Calculations on the H adatom on C-precovered, Al-terminated Al3Ti(110) (12.1 C/nm²) (1.4 nm² cell) with rev-vdW-DF2 (remark: the surface itself rearranges; the layer rearranges into a lower form than its reference; the layer has a lower arrangement that the search missed; the search may have missed a lower arrangement of the layer; may include a further rebuilding of the surface) yield a highest-frequency harmonic mode of the adsorbate of 1375 cm^-1.